First-principles data

Calculations on 3-hexyne adsorbed on bare monoclinic WO3(001) (coverage 0.92 per nm², intact) with rev-vdW-DF2//r2SCAN+rVV10 (remark: the gap nearly closes, so it's sensitive to the cell and method) yield an adsorption energy, defined as E(adsorbate/surface) − E(surface) − E(free adsorbate) of -1.54 eV.
With r2SCAN ΔSCF, we obtain for the carbon-germanium pair (C<sub>i</sub>–Ge<sub>Si</sub>) in diamond cubic elemental silicon (charge 0, atom: C with 3 Si at 1.73 to 1.81 Å, part of the defect) (remark: such values missed their lab check; one k-point can split like atoms by about 0.3 eV) a C 1s core-level shift with respect to C_Si in the 0 charge state of -2.45 eV, an initial-state term of ΔE<sub>B</sub>(C 1s) (reference: C on the Si site, defect charge 0) of -2.46 eV and a core-hole screening contribution to the C 1s binding-energy shift with respect to substitutional C_Si with charge 0 of 0.01 eV.
With HSE06 on r2SCAN geometries, we obtain for an isolated Al atom dissolved in compacted a-SiO<sub>2</sub> (E<sub>F</sub> − E<sub>VBM</sub> = E<sub>g</sub>/2) (remark: not checked against measurements; the glass is a bond-switching model) a minimum-energy charge state q of 1 e.
With r2SCAN+rVV10, we obtain for NH3 adsorbed on chlorinated α-Al2O3(0001), with 5.1 terminal Cl and 5.1 bridging OH per nm² (0.73 intact molecules per nm²) (remark: at best metastable, as a reacted form is lower in r2SCAN+rVV10) a shortest N_ads–Al_surf bond distance of 2.05 Å, a smallest H-acceptor separation among adsorbate-donated N-H···Cl hydrogen bonds of 2.59 Å and a largest N-H bond length change upon adsorption of 0.007 Å.
With r2SCAN, we obtain for F on O's site in amorphous Ga-Zn oxide (Ga:Zn = 5:1) (at an O site originally bonded to Ga at 1.79 Å, Ga at 1.88 Å, Ga at 1.91 Å, Fermi level at the conduction band minimum, against ½F2 and ½O2) (remark: a learned potential made the glass; not checked against measurements; one site in one model) a ΔE<sub>f</sub> (charge +1) of 0.72 eV and a ΔE<sub>f</sub> (charge -1) of -0.15 eV.
With r2SCAN, we obtain for molybdenum-doped SnO<sub>2</sub> (space group P42/mnm) with 4.17% of the tin substituted (1.1×10²¹ dopant atoms/cm³) (regularly spaced neutral dopants, constrained to the pristine r2SCAN cell, no SO coupling) (remark: the same calculation in HSE06 missed its lab check; dopant states pin the Fermi level, so the carrier count is an estimate) a shift of the absorption onset to higher energy on filling the rigid bands of the undoped host with as many electrons of 0.328 eV, a rigid-band electron optical effective mass of the undoped host at equal carrier density of 0.256 mₑ and an unscreened plasma energy E<sub>p</sub> for an equal density of conduction electrons in the frozen band structure of the undoped crystal of 0.658 eV.
With r2SCAN, we obtain for Pb on Si's site in alpha-quartz SiO2 in P3221 (net spin 1 μB at charge -1 and 0 μB at charge -2) (remark: one vibration describes it poorly; such values missed their lab check) a Huang-Rhys parameter for charge state -1, from the relaxed geometry of charge state -2 of 86, a 1D effective phonon energy ħΩ, charge -1, -1/-2 CCD of 17 meV, a Huang-Rhys parameter for charge state -2, from the relaxed geometry of charge state -1 of 41, a 1D effective phonon energy ħΩ, charge -2, -1/-2 CCD of 33 meV and a spectral width of the emission at T = 0 K (h⁺ capture, initial q = -2) of 0.51 eV.
With r2SCAN-D4//ωB97X-D3(BJ), we obtain for the gas-phase DEA pathway of W(CO)<sub>3</sub>(PH<sub>3</sub>) with W(CO)<sub>3</sub>⁻ as the ionic fragment and PH<sub>3</sub> as the neutral fragment (remark: not checked against measurements) an E<sub>th</sub> (thermochemical, 0 K) of -0.30 eV.
With PBE0-D3(BJ)//ωB97X-D3(BJ), we obtain for the gas-phase ion-pair formation e⁻ + SnMe3(NMe2) → SnMe2(NMe2)⁺ + CH3⁻ + e⁻ (remark: not checked against measurements) an E<sub>th</sub> (thermochemical, 0 K) of 8.77 eV.
Calculations on ordered Sc-for-Al substitution (1 per 6 Al sites) in aluminium nitride in P6<sub>3</sub>mc (wurtzite, charge-neutral Al<sub>5</sub>ScN<sub>6</sub> supercell, space group P31m, (10-10)[-12-10] shear, other stress components relaxed) with HSE06 on r2SCAN geometries (remark: on a coarse k-mesh that may miss the band edges) yield an E<sub>g</sub> at the highest stress reached in r2SCAN (highest filled to lowest empty state, 0 if the impurity supplies carriers) of 4.65 eV.
Calculations on the reaction Mo(CO)6 → Mo(CO)5* + CO* at a full inhibitor layer of (dimethylamino)trimethylsilane (bound by SiMe3(NMe2) → SiC5H14N* + ½ H2; 2.0 per nm²) on bare Mo(110) (1.54 nm² cell) with rev-vdW-DF2//r2SCAN+rVV10 (remark: not checked against measurements; the inhibitors move aside, over an unknown barrier) yield an energy of the adsorbed products relative to the separated reactants of -3.47 eV.
With optB88-vdW//rev-vdW-DF2, we obtain for the reaction Al(N(CH3)2)3* → Al(N(CH3)2)2* + N(CH3)2* on Al-terminated Al3Ta(110) (remark: the same calculation in rev-vdW-DF2 missed its lab check) a reaction barrier measured from the adsorbed reactant of 0.77 eV and a transition-state level on the energy profile, with the gas-phase reactant as zero of -2.21 eV.
Calculations on ordered B-for-Ge substitution (1 per 16 Ge sites) in germanium in Fd-3m (neutral Ge<sub>15</sub>B supercell, space group F-43m, uniaxial tension along [111], all other stress components relaxed) with r2SCAN yield a true stress at 1% elongation of 1.48 GPa, a true stress at 2.5% elongation of 3.58 GPa, a true stress at 5% elongation of 6.77 GPa, a true stress at 7.5% elongation of 9.65 GPa, a true stress at 10% elongation of 12.1 GPa and a true stress at 12.5% elongation of 13.9 GPa.
With ωB97M-V//ωB97X-D3(BJ), we obtain for gaseous SeMe(SH) (name: methyl(sulfanyl)selenium) an energy change of the cation on relaxation from the neutral geometry of -0.61 eV.
Calculations on the reaction Ge2H6(g) → GeH3* + GeH3* (dissociative adsorption; GeH3 goes to the Ga atom and GeH3 to the Si atom) at the two atoms of one dimer (bare Si and bare Ga) on otherwise hydrogen-terminated Si(001) 2x1 surface (cell cross-section 2.36 nm² parallel to the surface) with transition-state theory on HSE06-D3(BJ)//r2SCAN+rVV10 with a ωB97M-V cluster correction (remark: r2SCAN+rVV10 missed its lab check on barriers) yield a log10 of the reaction rate per free site in s⁻¹ from the gas at 1 Torr and 400 °C of 0.2, a log10 of the reaction rate per free site in s⁻¹ from the gas at 1 Torr and 600 °C of 0.7, a log10 of the reaction rate per free site in s⁻¹ from the gas at 1 Torr and 800 °C of 1.1, a log10 of the reaction rate per free site in s⁻¹ from the gas at 1 Torr and 1000 °C of 1.3, a log k (base 10, s⁻¹) referenced to the adsorbed state, T = 400 °C of 6.9 and a log k (base 10, s⁻¹) referenced to the adsorbed state, T = 600 °C of 8.3.
Calculations on the formation of the loosely bound complex NbF<sub>4</sub>(AsH<sub>3</sub>)⁻ and a free F atom by DEA to NbF<sub>5</sub>(AsH<sub>3</sub>) in the gas phase with PBE0-D3(BJ)//ωB97X-D3(BJ) (remark: not checked against measurements; a ground state's spin is unsure) yield an E<sub>th</sub> (thermochemical, 0 K) of 4.02 eV.